## In$_{2}$Au$_{4}$SbBi [Cmme]
PET-MAD-S 1.6 (machine-learned potential) results
transverse speed of sound in a polycrystal: 0.948 km/s
elastic Debye temperature: 112.1 K

## La2VAlO6 [P4/mmm]
PBEsol results
transverse speed of sound in a polycrystal: 4.065 km/s
elastic Debye temperature: 603.1 K

## V$_{2}$CoNi$_{3}$ [P4/mmm]
r2SCAN results
transverse speed of sound in a polycrystal: 3.047 km/s
elastic Debye temperature: 453.9 K

## Ag2CdSiS3Te [Pc]
PET-OMat-S (machine-learned potential) results
transverse speed of sound in a polycrystal: 1.703 km/s
elastic Debye temperature: 193.3 K

## NbRu2Al [Pm-3m]
PET-OMat-S (machine-learned potential) results
transverse speed of sound in a polycrystal: 3.400 km/s
elastic Debye temperature: 459.0 K

## Y$_{2}$Mn$_{3}$CoSi$_{4}$ [P$\bar{4}$m2]
PBEsol results
transverse speed of sound in a polycrystal: 3.623 km/s
elastic Debye temperature: 488.5 K

## C$_{6}$H$_{28}$N$_{6}$S$_{6}$Pb$_{2}$ [P$\bar{1}$]
r2SCAN results
remark: doubtful: the cell isn't fully relaxed
transverse speed of sound in a polycrystal: 1.567 km/s
elastic Debye temperature: 231.9 K

## Ba$_{5}$Mg [Cmmm]
r2SCAN results
transverse speed of sound in a polycrystal: 1.364 km/s
elastic Debye temperature: 117.8 K

## MgHgSi2As4 [Aem2]
PET-OMAD-S (machine-learned potential) results
transverse speed of sound in a polycrystal: 2.249 km/s
elastic Debye temperature: 260.8 K

## BaRuPtO$_{6}$ [P$\bar{3}$1m]
SevenNet-l3i5 (machine-learned potential) results
transverse speed of sound in a polycrystal: 2.168 km/s
elastic Debye temperature: 291.1 K

## SrCuZnAs$_{2}$ [F222], F222 order
PET-OMAD-S (machine-learned potential) results
transverse speed of sound in a polycrystal: 1.945 km/s
elastic Debye temperature: 240.4 K

## ordered Mg$_{0.25}$Cd$_{0.25}$Zn$_{0.5}$Se$_{0.5}$S$_{0.5}$ [Cm]
PBEsol results
transverse speed of sound in a polycrystal: 2.188 km/s
elastic Debye temperature: 257.4 K